DFT results

Q: What does r2SCAN molecular dynamics give for the Si knock-on in GeSi in F-43m (PKA bonded to 4 Ge, 144-atom supercell, T = 0 K, recoil about 3° off [100] and 53° from the direction to a bonded neighbor, impact parameter 1.8 Å with the Ge atom 4.2 Å ahead, single trajectory at a PKA energy of 18.8 eV)?
A: The number of germanium vacancies remaining is 0.00, the number of silicon vacancies remaining is 1, the number of surviving interstitials, off-site atoms and antisites is 2, the number of same-species replacements is 1 and the final displacement of the primary knock-on atom is 5.4 Å.